Calculations on ZnAl2SnO6 in R3, No. 146 with DFT (PBEsol) yield a mean electron effective mass of 0.32 electron masses.
With r2SCAN+rVV10, we obtain for FeC2N2S2 in P-1, No. 2 (remark: doubtful) a mean electron effective mass of 2.48 electron masses.
Calculations on In3Al2PAs4 in R3m, No. 160 with DFT (r2SCAN) yield a mean electron effective mass of 0.07 electron masses.
With DFT (PBEsol), we obtain for YSc2Cu3O6 in C2/m, No. 12 (remark: doubtful: it relaxed to a cell whose proportions differ from the given one's by over 8%) a mean electron effective mass of 0.65 electron masses.
Calculations on SrZn2O3 in Cmmm, No. 65 with DFT (r2SCAN) yield a mean electron effective mass of 0.35 electron masses.
With DFT (PBEsol), we obtain for In6GaP7 in R3m, No. 160 a mean electron effective mass of 0.06 electron masses.
Calculations on PbCd3Te4 in Cm, No. 8 with DFT-LDA yield a mean electron effective mass of 0.19 electron masses.
With hybrid DFT (HSE06), we obtain for CuAuCdGeS3Te in P1 a mean electron effective mass of 0.23 electron masses.
With DFT (r2SCAN), we obtain for ordered Mg0.5Hg0.5S in Cm, No. 8 a mean electron effective mass of 0.20 electron masses.
With mTASK, we obtain for Cs2AlF5 in P4/mmm a mean electron effective mass of 0.74 electron masses.
Calculations on KSrSb in P4/nmm, No. 129 with DFT (r2SCAN) yield a mean electron effective mass of 0.26 electron masses.
With DFT (r2SCAN), we obtain for Ga2AlSbTe3 in Cm, No. 8 a mean electron effective mass of 0.21 electron masses.
With DFT (r2SCAN), we obtain for Ba2Ca2P2O in I4/mmm a mean electron effective mass of 0.26 electron masses.
With DFT (r2SCAN), we obtain for InGaAl2N4 in P-42m, No. 111 a mean electron effective mass of 0.22 electron masses.
With DFT (PBEsol), we obtain for RbNa2TeH in P4/mmm, No. 123 a mean electron effective mass of 0.41 electron masses.
With DFT (r2SCAN), we obtain for Ga3PAsSb in Imm2, No. 44 a mean electron effective mass of 0.06 electron masses.